| Formula | Symmetry | System | Theory | Remark | Formation energy relative to that of off-center Cl on Zr's site [eV] |
|---|---|---|---|---|---|
| ZrAl | Cmcm | Cl at a vacancy of Al near Al on Zr's site | r2SCAN | not checked against measurements; may depend on the cell's size | -0.88 |